TASK run on V_N near the interfaces of Si3N4 on polar-terminated Al0.25Ga0.75N, 3.4 Å into the amorphous Si3N4 from interface 1, the metal face, (0001), of Al0.25Ga0.75N against Si3N4, at a site bonded to 3 Si (remark: one site in one model; includes a wider rearrangement of the stack; the same calculation in HSE06 missed its lab check) finished: (+1/0) charge transition level above the VBM of Al0.25Ga0.75N = 2.70 eV, (0/-1) charge transition level above the VBM of Al0.25Ga0.75N = 2.73 eV